DFT results

When MgAl2O4 (Fd-3m) at ambient pressure is measured, the density is 3.58 g/cm³ (293 K). When MgAl2O4 (spinel, Fd-3m) at ambient pressure is measured, a = 8.059 Å (single crystal). We ran GGA-PBEsol on MgAl2O4 spinel in Fd-3m (at 1.5 GPa) and found that its unit-cell parameter a is 8.085 Å, its mass density is 3.576 g/cm³, its mean nearest-neighbour distance is 1.922 Å and its mean Al-site bond distance (CN = 6) is 1.919 Å.